formula & symmetry & system & theory & remark & result \\
\hline
CH3CH(CH3)C(CH3)CH3* → CH3C(CH3)C(CH3)CH3* + H* on the Al-terminated RuAl(100) surface & - & - & RPBE//rev-vdW-DF2 & not checked against measurements & reaction energy relative to isolated adsorbed species, without coadsorbate interactions 0.57 eV \\
solid Ga(hfac)3 & - & hypothetical molecular crystal isostructural with its chromium counterpart, space group P21/c, 4 formula units per primitive cell & rev-vdW-DF2 & - & dens. 2.128 g/cm3; unique-axis cell parameter 12.900 angstrom; wavenumber of the softest optical mode at Γ 10 1/cm \\
a-In-Zn-O (cation ratio In:Zn = 1:1) & - & Zn atom (bonded to 4 O at 1.89 to 2.04 Å) (the higher in coupling of 2 such), pristine structure from quench run 1 & r²SCAN with semicore states & such values missed their lab check; a learned potential made the glass & ⁶⁷Zn quadrupole coupling C_Q (eQV_zz/h) -23.0 MHz \\
amorphous In2O3 & - & O atom (bonded to 3 In; 3.42 Å from the defect) at interstitial H (charge +1; as a hydroxyl; nearest metals In at 2.7 Å, In at 2.8 Å, In at 3.1 Å, In at 3.2 Å and In at 3.2 Å) & LAK on r²SCAN geometries & such values missed their lab check; a learned potential made the glass; includes a lasting rearrangement of the glass & ¹⁷O quadrupolar coupling constant C_Q 5.67 MHz \\
zinc-blende AlAs & F-43m & Si on Al's site, charge +1, no free-carrier scattering, 1e20 defects/cm³ & r²SCAN + T-matrix and Boltzmann transport & this method missed its lab check on dopants that give free carriers; the defect's scattering is probably a little low & average inverse phonon lifetime due to defects at 0.5 THz 0.0016 ns⁻¹; average inverse phonon lifetime due to defects at 1 THz 0.029 ns⁻¹; average inverse phonon lifetime due to defects at 1.5 THz 0.19 ns⁻¹; average inverse phonon lifetime due to defects at 2 THz 1.2 ns⁻¹; average inverse phonon lifetime due to defects at 3 THz 16 ns⁻¹; average inverse phonon lifetime due to defects at 4 THz 18 ns⁻¹ \\
(001)-oriented ferroelectric BaTiO3 film (P4mm) sandwiched between short-circuited VN(001) electrodes & - & 17 cation planes thick, ending in BaO, rock-salt VN strained to fit the film, abrupt single-domain model, planes counted from the interface that the polarization points away from & r²SCAN+rVV10 & not checked against measurements & out-of-plane polar offset Δz(cation–anion) at cation plane 13 0.14 angstrom; out-of-plane polar offset Δz(cation–anion) at cation plane 14 0.15 angstrom; out-of-plane polar offset Δz(cation–anion) at cation plane 15 0.13 angstrom; out-of-plane polar offset Δz(cation–anion) at cation plane 16 0.14 angstrom; out-of-plane polar offset Δz(cation–anion) at cation plane 17 0.14 angstrom \\
gas-phase reaction WOI → WO + I & - & - & optB88-vdW//PBE0-D3(BJ) & not checked against measurements; spin-orbit coupling is treated only roughly; a ground state's spin is unsure & reaction enthalpy ΔrH at T = 298 K 297.1 kJ/mol \\
lone Cu ad-atom directly on InAs(110), with no layer in between & - & - & r²SCAN+rVV10 & this method missed its lab check on barriers; the adatom is metastable, as it's lower once it enters or rearranges the surface; a lower route may have been missed & hopping diffusion barrier E_hop along the lowest-barrier direction 0.354 eV \\
reaction HF* → F* + H* on Mo/Si-terminated tetragonal MoSi2(110) & - & - & r²SCAN+rVV10//rev-vdW-DF2 & not checked against measurements & reaction energy relative to isolated adsorbed species, without coadsorbate interactions -0.89 eV \\
Sc–Pb pair (neutral atoms, isolated) & - & for the lowest-energy unrestricted determinant found & scalar-relativistic r²SCAN & - & expectation value of the total spin-squared operator S² at r = 1.3 Å 0.76; expectation value of the total spin-squared operator S² at r = 1.4 Å 0.76; expectation value of the total spin-squared operator S² at r = 1.5 Å 0.75; expectation value of the total spin-squared operator S² at r = 1.6 Å 0.75; expectation value of the total spin-squared operator S² at r = 1.8 Å 0.76; expectation value of the total spin-squared operator S² at r = 2 Å 0.78 \\
the gas-phase reaction TaF5(NH2Me) → TaF5 + MeNH2 & - & - & a collision-limit estimate on ωB97M(2)//PBE0-D3(BJ) & not checked against measurements & upper bound on log10(k∞/s⁻¹) at 200 °C 1.7; upper bound on log10(k∞/s⁻¹) at 300 °C 4.5; upper bound on log10(k∞/s⁻¹) at 400 °C 6.5 \\
As dangling bond with one As, one Ga and one In back-bond near the Al2O3/As-terminated In0.5Ga0.5As(001) interface & - & 1.3 Å into the In0.5Ga0.5As from interface 1, the upper As-terminated (001) face of In0.5Ga0.5As against Al2O3, total charge 0, reaction: As-H + H′2 → As-H′ + HH′ & DFT-HSE06 & one path at one site in one model; not checked against measurements & barrier for the forward reaction 2.28 eV; backward barrier 1.75 eV; energy of reaction (final minus initial state) 0.53 eV \\